First-principles data

amorphous TiO1.22N0.52/4H-SiC was studied in r2SCAN with hybrid band edges (remark: a learned potential made the glass), where its hole barrier height equals 0.777 eV.
Im-3m W(110) on Fm-3m Pt(110) was studied in r2SCAN+rVV10, where its W_sep equals 5.90 J/m^2, its minimum atom–atom distance between film and substrate equals 2.59 angstrom and its ΔΦ (W relative to Pt) equals -0.536 eV.
I41md TaP(001) on P42/mnm SnO2(110) was studied in r2SCAN+rVV10 with HSE06 band edges (remark: this method failed a lab check: a barrier's change between two metals on one substrate), where its Ec − EF at the interface equals -0.525 eV and its EF − Ev at the interface equals 3.38 eV.
Fm-3m CaF2(111) on C2/c Nb2O5(111) was studied in r2SCAN+rVV10 with HSE06 band edges, where its valence band offset (CaF2 relative to Nb2O5) equals -2.00 eV and its conduction band offset (CaF2 relative to Nb2O5) equals 3.39 eV.
tetragonal dimolybdenum boride (001)/cubic gallium phosphide (110), lattice match 2 was studied in r2SCAN+rVV10 (remark: this method failed a lab check: work of separation), where its W_sep equals 3.57 J/m^2.
hexagonal cobalt(10-11)/cubic calcium oxide (100) was studied in r2SCAN+rVV10, where its minimum atom–atom distance between film and substrate equals 2.01 angstrom and its dipole-induced potential shift at the interface equals 2.37 eV.
Within r2SCAN+rVV10 with HSE06 band edges, hexagonal gallium(II) sulfide (0001)/trigonal hafnium disulfide (0001) is found to have a valence band offset (GaS relative to HfS2) of 0.725 eV and a conduction band offset (GaS relative to HfS2) of 1.16 eV.
cubic rubidium fluoride (100)/orthorhombic Bi2TeO5(100) was studied in r2SCAN+rVV10, where its W_sep equals 0.438 J/m^2, its minimum atom–atom distance between film and substrate equals 2.88 angstrom and its dipole-induced potential shift at the interface equals -0.949 eV.
Within r2SCAN+rVV10, tetragonal thallium indium ditelluride (110)/tetragonal KInTe2(110), lattice match 2 is found to have a W_sep of 0.631 J/m^2, a minimum atom–atom distance between film and substrate of 3.63 angstrom and a dipole-induced potential shift at the interface of 1.33 eV.
Within r2SCAN+rVV10, cubic lithium bromide (100)/tetragonal MgAs4(101) is found to have a W_sep of 0.315 J/m^2, a minimum atom–atom distance between film and substrate of 2.66 angstrom and a dipole-induced potential shift at the interface of -0.539 eV.
Si0.28125Ge0.71875/Si on Si0.875Ge0.125(110) was studied in HSE06+SOC, where its conduction band offset (Si relative to Si0.28125Ge0.71875) equals -0.213 eV, its valence band offset (Si0.28125Ge0.71875 relative to Si) equals 0.717 eV, its calculated bandgap of Si0.28125Ge0.71875 equals 0.585 eV and its calculated bandgap of Si equals 1.09 eV.
Within r2SCAN+rVV10 with HSE06 band edges, fluorite-structured calcium fluoride (111) covered by barium(110) is found to have an Ec − EF at the interface of 1.49 eV.
Within r2SCAN+rVV10 with HSE06 band edges, Fm-3m Na2Se(110) on Pnna GeAsSe(001) is found to have a valence band offset (Na2Se relative to GeAsSe) of 0.580 eV and a conduction band offset (Na2Se relative to GeAsSe) of 1.25 eV.
Within r2SCAN, tetragonal Ca4Pd3Pt (#123) is found to have a cell volume per atom of 21.3 Å³ per atom.
Within r2SCAN+rVV10 with HSE06 band edges, P63/m Ba4Ta2O9(10-10) on F-43m BeS(110) is found to have a valence band offset (Ba4Ta2O9 relative to BeS) of 2.33 eV and a conduction band offset (Ba4Ta2O9 relative to BeS) of 3.85 eV.
Within r2SCAN+rVV10 with HSE06 band edges, orthorhombic phosphorus(010)/pyrite-type ruthenium ditelluride (110) is found to have a valence band offset (P relative to RuTe2) of 0.855 eV and a conduction band offset (P relative to RuTe2) of 0.547 eV.
Within r2SCAN+rVV10, scheelite-type zirconium germanate (112)/hexagonal molybdenum ditelluride (0001) is found to have a W_sep of 0.440 J/m^2, a minimum atom–atom distance between film and substrate of 3.06 angstrom and a dipole-induced potential shift at the interface of 0.368 eV.
hexagonal Ti3Se4(10-10)/hexagonal aluminum nitride (11-20) was studied in r2SCAN+rVV10 (remark: this method failed a lab check: work of separation), where its W_sep equals 1.22 J/m^2.
Within r2SCAN, monoclinic Tc4N (001) (#12) is found to have a surface energy σ of 1.93 J/m^2.
Hf(0001) on HfO2(−111) (baddeleyite structure) was studied in r2SCAN+rVV10, where its interface spacing equals 1.56 angstrom.
Fd-3m ZnGa2O4(100) on P4mm BaTiO3(100) was studied in r2SCAN+rVV10 with HSE06 band edges, where its valence band offset (ZnGa2O4 relative to BaTiO3) equals -1.74 eV and its conduction band offset (ZnGa2O4 relative to BaTiO3) equals -0.601 eV.
tetragonal YHf2Ga9 (#123) was studied in r2SCAN, where its net spin moment equals 0.00 Bohr magnetons per atom.
cubic lithium chloride (100)/tetragonal silver pertechnetate (001) was studied in r2SCAN+rVV10, where its W_sep equals 0.589 J/m^2, its minimum atom–atom distance between film and substrate equals 2.04 angstrom and its dipole-induced potential shift at the interface equals -0.260 eV.
Within r2SCAN+rVV10, hexagonal lead iodide (0001) [4H polytype]/orthorhombic magnesium heptaboride (001) is found to have a W_sep of 0.410 J/m^2, a minimum atom–atom distance between film and substrate of 2.32 angstrom and a dipole-induced potential shift at the interface of -0.146 eV.